{"compound": "tetragonal Nb7Au", "space_group": "P4/mmm, #123", "system": "Ta_Nb defect (site 3 of 3), on 1 of 28 sublattice sites", "method": "HSE06 hybrid DFT", "substitution energy E_sub [eV]": -0.02}
{"compound": "rhombohedral CuAg3Al4O8", "space_group": "R-3m, #166", "method": "GGA-PBEsol", "ΔEf [eV atom⁻¹]": -2.03}
{"compound": "tetragonal ordered ZrCuSi0.25Ge0.75As", "space_group": "I-42m, #121", "method": "GGA-PBEsol", "average volume per atom [Å^3/atom]": 16.1}
{"compound": "CoNi2Ga3", "space_group": "P4/mmm", "system": "(101) surface, 10.7 Å film", "method": "HSEsol", "calculated E_gap [eV]": 0.00}
{"compound": "Ir3RhAl4", "space_group": "I4/mmm", "system": "(100) surface, 4.2 Å film", "method": "r2SCAN+SOC", "remark": "doubtful: it includes the strain energy of another functional's geometry", "surface energy σ [J/m2]": 2.31}
{"compound": "tetragonal Ca5AuZn4 (110)", "space_group": "P4/mmm, #123", "system": "film 5.1 angstroms in thickness", "method": "PET-MAD-S 1.6 (machine-learned potential)", "surface energy σ [J/m2]": 0.68}
{"compound": "tetragonal YRuGa5", "space_group": "P4/mmm, #123", "system": "Co_Ru defect, on 1 of 4 sublattice sites", "method": "HSEsol", "density of states within about 0.4 eV of the Fermi energy [states/eV per atom]": 0.249}
{"compound": "orthorhombic CrRu3 (100)", "space_group": "Imm2, #44", "system": "film 8.0 angstroms in thickness", "method": "GGA-PBEsol", "surface energy σ [J/m2]": 3.48}
{"compound": "rhombohedral KInCl3", "space_group": "R-3, #148", "system": "Pb_In defect (site 2 of 2), 12.5% Pb-doped", "method": "vdW-DF-C09", "calculated largest Eg near the Fermi energy [eV]": 1.247, "calculated E_gap (HOMO-LUMO) [eV]": 0.000}
{"compound": "Mn3Fe4", "space_group": "R3m", "method": "MACE-MPA-0 (machine-learned potential)", "remark": "not the ground state", "average volume per atom [Å^3/atom]": 10.8}
{"compound": "orthorhombic ordered Ni5Sn0.5Si0.5Se2", "space_group": "Cmmm, #65", "method": "r2SCAN+rVV10", "ΔEf [eV atom⁻¹]": -0.34}
{"compound": "Ta5W4Cu", "space_group": "P4/mmm", "system": "(110) surface, 9.1 Å film", "method": "HSE06 hybrid DFT", "density of states within about 0.2 eV of the Fermi energy [states/eV per atom]": 0.623}